Calculations on Li$_2$AgAsSeS$_3$ (space group Cm) with r²SCAN yield a mean atomic volume of 21.5 A^3/atom.